Computed values

the gas-phase dissociation RuCp(CO)2 → RuCp(CO) + CO
functional: B2GP-PLYP-D3(BJ)//ωB97X-D3(BJ)
remark: not checked against measurements
energy required to break the bond at T = 0 K: 2.51 eV

low-density a-InGaZnO<sub>4</sub> model with ρ = 5.24 g·cm⁻³, O atom (bonded to 1 In and 2 Ga; 2.78 Å from the defect) at interstitial H (charge +1; as a hydroxyl; nearest metals Ga at 2.3 Å, Zn at 2.5 Å, In at 2.6 Å, Ga at 2.8 Å and Zn at 3.4 Å)
functional: r2SCAN
remark: such values missed their lab check; a learned potential made the glass; includes a lasting rearrangement of the glass
oxygen-17 quadrupolar coupling C_Q: 5.71 MHz
EFG asymmetry parameter η: 0.62

gaseous ZnCl(iPr-amd), iPr-amd: N,N'-diisopropylacetamidinato
functional: PBE0-D3(BJ)
permanent dipole moment: 5.52 D
highest occupied molecular orbital (HOMO) energy: -6.18 eV
calculated E<sub>LUMO</sub> − E<sub>HOMO</sub>: 5.71 eV
E<sub>ZPE</sub>: 644.0 kJ/mol
standard molar entropy S°_m(298 K): 539 J/(mol K)
harmonic wavenumber of the most intense infrared absorption: 1567 cm-1

gas-phase reaction Rh(EtCp)(chd) → Rh(chd) + EtCp, chd: 1,3-cyclohexadiene
functional: a collision-limit estimate on ωB97M-V//PBE0-D3(BJ)
remark: not checked against measurements; unsure, as CCSD(T) disagrees; a structure keeps a stray imaginary mode
upper-bound log10 k(p→∞) at 200 °C, with k in s⁻¹: -26.2
upper-bound log10 k(p→∞) at 300 °C, with k in s⁻¹: -17.9
upper-bound log10 k(p→∞) at 400 °C, with k in s⁻¹: -12.1

Sn-substituted Ru(0001) with 25% Sn in the first atomic layer
functional: PBEsol
remark: the added element's arrangement is assumed
E<sub>vac</sub> − E<sub>F</sub>: 4.6 eV

isolated neutral Ca–Xe atom pair, lowest electronic state found, classical scattering, repulsive part of the potential, vs. center-of-mass energy
functional: scalar-relativistic r²SCAN
remark: not checked against measurements
diffusion cross section at 100 eV: 5.29 Å²
diffusion cross section at 300 eV: 3.04 Å²
diffusion cross section at 1000 eV: 1.48 Å²
diffusion cross section at 3000 eV: 0.734 Å²

Mo/MoO<sub>2</sub>/Mo sandwich with bcc (110) leads and ~10 Å of melt-quenched MoO<sub>2</sub>, most stable of 3 small samples, stacking sequence given bottom to top, close-packed rows aligned
functional: RPBE
remark: the same calculation in r2SCAN missed its lab check; a learned potential made the glass; the film has reacted with the leads
rigid work of separation at the weakest rigid cut: 2.09 J m-2
work of separation with relaxation, at the weakest rigid cut: 0.16 J m-2
W<sub>sep</sub> (rigid), lower Mo to MoO<sub>2</sub>: 6.08 J m-2
W<sub>sep</sub> (rigid), MoO<sub>2</sub> to upper Mo: 5.21 J m-2

bare Si(100) p(2×2) surface with tilted dimers, Br atom (bonded to Si of the surface) of reacted SiBr4 (split into Br3Si (on Si) and Br (on Si)), at a coverage of 0.85/nm²
functional: r²SCAN+rVV10
remark: other products may be lower
distance from adsorbate Br to the bonded surface Si atom: 2.24 Å
vertical offset Δz from the highest non-H atom of the pre-adsorption surface: 1.8 Å

amorphous Al2O3 with 7.2 OH per nm², reaction O-H* + SiMe2(NMe2)2 → O-SiMe2(NMe2)* + HNMe2 (SiMe2(NMe2)2 = bis(dimethylamino)dimethylsilane), 1.11 nm² cell
functional: ωB97M-V//r²SCAN+rVV10
remark: r2SCAN+rVV10 missed its lab check on barriers; a higher saddle may lie on the way; one patch of a glass that a learned potential made; the slab has a lower form
activation energy E<sub>a</sub> referenced to the adsorbed state: 1.01 eV
energy of the transition state with respect to the separated reactants: -0.51 eV

zinc blende GaN with Gd on 8.33% of the cation sites, stress-free, one quasi-random Ga44Gd4N48 cell
functional: r2SCAN
remark: not checked against measurements
lattice constant a: 4.567 Å

cubic diamond (C), vacancy, total magnetization (μB): 2 for q = 0, 3 for q = -1, metastable minimum for q = 0
functional: HSE06
ΔQ (0/-1): 0.39 amu^½ Å
maximum displacement of any atom between the q = 0 and q = -1 geometries: 0.04 Å

a-MoO<sub>3</sub> surface (4.1 OH nm⁻²) representing the native oxide of molybdenum, reaction MoCl5 → MoCl4* + Cl* at a full inhibitor layer of 3-hexyne (bound by hexyne + H* → C6H11*; 2.7 per nm²), supercell area 1.46 nm², p<sub>gas</sub> = 10 Pa
functional: transition-state theory on optB88-vdW//r²SCAN+rVV10
remark: not checked against measurements; a product has no bond to the surface, and might desorb; a surface atom is drawn up, over an unknown barrier; an unconfirmed saddle; may be too low, as electrons probably enter the slab's coarsely sampled conduction band; one patch of a glass that a learned potential made; with estimated vibrations
log10 of the backward rate constant (s⁻¹) at 400 °C: 7.1

bond scission of adsorbed SiF<sub>2</sub> that gives SiF* and F* on molybdenum (111)
functional: RPBE//rev-vdW-DF2
activation energy from the adsorbed reactant: 0.18 eV
transition-state energy relative to the gas-phase reactant: -2.23 eV

monoclinic ZrO<sub>2</sub>(-111), hydroxylated (4.5 bridging OH per nm²), reaction C3H9OSi* + H2 → C3H10OSi + H* at a full inhibitor layer of (dimethylamino)trimethylsilane (bound by SiMe3(NMe2) + H* → SiC3H9* + C2H7N; 3.0 per nm²), 1.33 nm² supercell
functional: rev-vdW-DF2//r²SCAN+rVV10
remark: r2SCAN+rVV10 missed its lab check on layers' densities and losses
reaction energy from the separated reactants to the adsorbed products: 1.00 eV
ΔE<sub>rxn</sub> (separated reactants → separated products): 1.94 eV
ΔE<sub>des</sub> (gaseous product): 0.94 eV

RuI(CO)<sub>3</sub> + I⁺ dissociation channel of the isolated, rearranged RuI<sub>2</sub>(CO)<sub>3</sub>⁺ ion
functional: ωB97M-V//ωB97X-D3(BJ)
remark: not checked against measurements; includes a large, rough spin-orbit shift
ΔE of dissociation at 0 K: 3.93 eV

unsupported (100) nanosheet comprising 6 cationic layers of orthorhombic Pca21-HfO<sub>2</sub>, top and bottom surfaces each with 2 adsorbed HF per 25 Å² cell, polar direction c
functional: one-shot HSE06 on r²SCAN+rVV10 orbitals and geometries
remark: not checked against measurements; sensitive to the arrangement of H
shift in bulk-based ionization potential from the bare-slab value (averaged over both surfaces): -0.46 eV

interstitial metal atom, Y, in a-SiN:H with hydrogen concentration of 20 at.%, ground-state site in each structural model, averaged over models
functional: r2SCAN
remark: not checked against measurements; the glass is a bond-switching model
(3+/+) level relative to the valence band maximum: 1.01 eV

N on O's site in amorphous In-Ga-Zn oxide (In:Ga:Zn = 5:1:6), at an O site originally bonded to Zn at 1.99 Å, In at 2.05 Å, Zn at 2.12 Å, In at 2.31 Å, Fermi level at the conduction band minimum, against ½N2 and ½O2
functional: r2SCAN
remark: a learned potential made the glass; not checked against measurements, and a related check on crystals missed; a single hole may be bound too weakly; one site in one model
E<sub>form</sub>, charge state 0: 4.31 eV

AlRu (Pm-3m, no. 221), H bound to the Al vacancy, H with 1 Ru and 1 Al neighbors, one Ru having left its site to become an antisite on the Al sublattice
functional: r2SCAN
ħω_min of the three H normal modes (frozen host): 77 meV
ħω_2 of H in the frozen host (ω<sub>1</sub> ≤ ω<sub>2</sub> ≤ ω<sub>3</sub>): 78 meV
highest vibrational mode energy ħω of H (host atoms fixed): 225 meV

hydrolytic scission of the Si–N linkage of SiF<sub>3</sub>-NHSiH<sub>3</sub>, a molecular model of silicon nitride, facilitated by 1,2-diaminoethane in aqueous medium, 3 additional explicit water molecules, 1 M etchant, associative mechanism
functional: ωB97M-V/C-PCM//B3LYP-D4
remark: this method missed its lab check
complexation free energy at 25 °C (reactant complex minus separated reactants): 24.1 kJ/mol
free energy of intermediate 1 (adduct) at 25 °C with respect to the separated reactants: -2.7 kJ/mol
G<sub>rel</sub> of the 2nd TS (2 H transfers, T = 25 °C, zero at isolated reactants): 1.3 kJ/mol
ΔG(IM2) relative to isolated reactants (adduct, T = 25 °C): -50.1 kJ/mol
free energy of the third activated complex (H transfer) relative to the sum of the individual reactant free energies at 25 °C: -7.1 kJ/mol
Gibbs free energy of the third intermediate (adduct) relative to the separated reactants at 25 °C: -19.4 kJ/mol

amorphous Ga-Zn-O with Ga:Zn = 1:5, O atom (bonded to 2 Ga and 2 Zn; 3.59 Å from the defect) at interstitial H (charge +1; as a hydroxyl; nearest metals Zn at 2.6 Å, Zn at 2.7 Å, Zn at 2.8 Å, Zn at 3.0 Å and Zn at 3.0 Å)
functional: HSE06 on r²SCAN geometries
remark: such values missed their lab check; a learned potential made the glass; includes a lasting rearrangement of the glass
oxygen-17 quadrupolar coupling C_Q: -1.31 MHz

reaction TaCp(CO)3* → Ta(CO)3* + (Cp)* on Al-terminated Al3Ta(110)
functional: rev-vdW-DF2
remark: this method missed its lab check; the path may rise further; only an estimate, as no saddle converged
activation energy from the adsorbed reactant: 1.54 eV

breaking of the silicon-silicon bond in Si(SiH<sub>3</sub>)(OH)F-SiH<sub>3</sub> (a molecular model of silicon) by the F⁻ ion in water, 3 additional explicit water molecules, 1 M etchant, associative mechanism
functional: r²SCAN-D4/SMD//B3LYP-D4
remark: this method missed its lab check; the change with temperature is unreliable
log10(k<sub>Eyring</sub>/s⁻¹) per bond at 80 °C with 1 mol/L etchant: 5.2

P substituting for Cu at the coincidence interface of Al-terminated θ-CuAl2(001) with TiN(001), 0.72 nm² of interface per solute atom, surface cell ratio 1:4, relative rotation 0°, residual TiN strain 0.3% / 0.3%
functional: RPBE
remark: not checked against measurements; an idealized interface, with no sites tried inside the TiN; the solute relaxes over 1 Å off that site
min E<sub>seg</sub> vs. substitutional solute in bulk CuAl<sub>2</sub> (E<sub>seg</sub> < 0: segregation favored): -0.07 eV